At the r2SCAN with independent particles and HSE06's gap, at long wavelengths level, monoclinic NbSe2Cl2 (C2/m) (gap: HSE06, wavelength: 589, thickness: 500) shows a n(0) (IPA) of 2.49 and a zero-frequency birefringence at the independent-particle level of 0.221.
At the r2SCAN+rVV10 with independent particles and HSE06's gap, at long wavelengths level, monoclinic Ti2O7C2 (C2/m) (gap: HSE06, wavelength: 589, thickness: 500) shows a n(0) (IPA) of 2.01 and a zero-frequency birefringence at the independent-particle level of 0.238.
At the r2SCAN+rVV10 with independent particles and HSE06's gap, at long wavelengths level, tetragonal Be2LiKF6 (I4) (gap: HSE06, wavelength: 589, thickness: 500) shows a n(0) (IPA) of 1.31 and a zero-frequency birefringence at the independent-particle level of 0.003.
At the r2SCAN+rVV10 with independent particles and HSE06's gap, at long wavelengths level, Cs4ZrTe3Se (Pnma) (gap: HSE06, wavelength: 589, thickness: 500) shows a n(0) (IPA) of 2.09 and a zero-frequency birefringence at the independent-particle level of 0.033.
At the r2SCAN with independent particles and HSE06's gap, at long wavelengths level, rhombohedral potassium isocyanate (KOCN) (R-3m) (gap: HSE06, wavelength: 532, thickness: 500) shows a n(0) (IPA) of 1.48 and a zero-frequency birefringence at the independent-particle level of 0.324.
At the PBE+D3 with independent particles and PBE+D3's gap, at long wavelengths level, orthorhombic bismuth sulfide bromide (BiSBr) (Pnma) (gap: own, wavelength: 589, thickness: 500) shows a n(0) (IPA) of 2.97 and a zero-frequency birefringence at the independent-particle level of 0.274.
According to r2SCAN with independent particles and HSE06's gap, at long wavelengths, CsGaO2 (I-42d) (gap: HSE06, wavelength: 589, thickness: 500) has a n(0) (IPA) of 1.78 and a zero-frequency birefringence at the independent-particle level of 0.015.
According to r2SCAN+rVV10 with independent particles and G0W0's gap, at long wavelengths, orthorhombic Ba5H2O2I4 (Cmcm) (gap: G0W0, wavelength: 355, thickness: 500) has a n(0) (IPA) of 1.91 and a zero-frequency birefringence at the independent-particle level of 0.016.
In the lab, BaO (Fm-3m) shows a refractive index of 1.98 (at 589.3 nm, 293 K). At the r2SCAN+rVV10 with independent particles and HSE06's gap, at long wavelengths level, rock salt barium monoxide (gap: HSE06, wavelength: 589, thickness: 500) shows a n(0) (IPA) of 1.93 and a zero-frequency birefringence at the independent-particle level of 0.000.
At the r2SCAN+rVV10 with independent particles and G0W0's gap, at long wavelengths level, tetragonal SnIn2MgP4 (I-4) (gap: G0W0, wavelength: 589, thickness: 500) shows a n(0) (IPA) of 2.91 and a zero-frequency birefringence at the independent-particle level of 0.005.
According to r2SCAN+rVV10 with independent particles and HSE06's gap, at long wavelengths, Ba2ZnO2Br2 (C2/m) (gap: HSE06, wavelength: 589, thickness: 500) has a n(0) (IPA) of 1.88 and a zero-frequency birefringence at the independent-particle level of 0.026.
According to r2SCAN+rVV10 with independent particles and HSE06's gap, at long wavelengths, Li2SeCl6 (P1) (gap: HSE06, wavelength: 589, thickness: 500) has a n(0) (IPA) of 2.15 and a zero-frequency birefringence at the independent-particle level of 0.037.
As measured, KN3 (I4/mcm) has a size of the birefringence of 0.14 (at 589 nm, approximate value). At the r2SCAN+rVV10 with independent particles and HSE06's gap, at long wavelengths level, monoclinic potassium azide (KN3) (C2/m) (gap: HSE06, wavelength: 589, thickness: 500) shows a n(0) (IPA) of 1.76 and a zero-frequency birefringence at the independent-particle level of 0.783.
According to r2SCAN+rVV10 with independent particles and G0W0's gap, at long wavelengths, BaMgAs2O7 (P21/c) (gap: G0W0, wavelength: 205, thickness: 500) has a n(0) (IPA) of 1.65 and a zero-frequency birefringence at the independent-particle level of 0.014.